{"compound": "copper selenophosphate", "space_group": "I-42m", "system": "temperature: 300", "method": "Boltzmann equation in the hybrid HSE06", "orientationally averaged κ_ph at T = 300 K from the BTE with HSE06 force constants [W/mK]": 2.41, "smallest eigenvalue of κ_lat (HSE06, phonon BTE, T = 300 K) [W/mK]": 2.34, "HSE06 Boltzmann-transport lattice thermal conductivity anisotropy (highest/lowest direction) at 300 K": 1.09, "mode-averaged relative phonon linewidth ⟨Γ/ω⟩ (HSE06 + BTE, 300 K) [%]": 4.84, "relative coherence contribution to the lattice thermal conductivity at 300 K (BTE, HSE06) [%]": 5.67}
{"compound": "BiHSe2O6", "space_group": "Cc", "method": "r2SCAN+D4", "shear modulus G [GPa]": 18, "Young's modulus of elasticity [GPa]": 43}
{"compound": "CuRhBa2", "space_group": "P63/mmc", "method": "vdW-DF3-opt2", "ΔE_f [eV atom⁻¹]": -0.21}
{"compound": "TaNiO4", "space_group": "I41md", "method": "r2SCAN+U", "calculated smallest direct band-gap energy E_g,dir [eV]": 0.94}
{"compound": "Tm5Rh4Ge10", "space_group": "P4/mbm", "method": "r2SCAN", "ΔE_f [eV atom⁻¹]": -0.84}
{"compound": "Al2ZrGe", "space_group": "I4/mmm", "method": "r2SCAN+rVV10", "shear modulus G [GPa]": 74, "Young's modulus of elasticity [GPa]": 182}
{"compound": "cobalt titanate", "space_group": "R-3", "system": "(10-17) surface", "method": "r2SCAN", "surface formation energy [J/m2]": 0.98}
{"compound": "defect chalcopyrite cadmium aluminum selenide", "space_group": "I-4", "method": "r2SCAN+rVV10", "maximum directional lattice thermal conductivity at 300 K from the Boltzmann transport equation with r2SCAN [W/mK]": 4.85}
{"compound": "Lu3S4", "space_group": "I4/mmm", "method": "the bands' velocities (r2SCAN, with PBEsol's spin-orbit correction)", "unscreened free-carrier plasma energy (r2SCAN meta-GGA, any SOC correction included) [eV]": 3.97}
{"compound": "Al2SiTe", "space_group": "P-3m1", "system": "(0001) surface", "method": "r2SCAN+rVV10", "ionization potential [eV]": 4.08}
{"compound": "Al2Pd2La", "space_group": "P4/nmm", "system": "(103) surface", "method": "r2SCAN", "work function [eV]": 3.76}
{"compound": "Al2Ti3O", "space_group": "P4132", "method": "r2SCAN", "phonon mean-free-path at a normalised accumulated thermal conductivity of 0.5 at 300 K (Peierls–Boltzmann equation, r²SCAN) [nm]": 60.9, "four-phonon contribution to the total scattering rate of heat-carrying phonons at 300 K (BTE, r2SCAN) [%]": 3.0}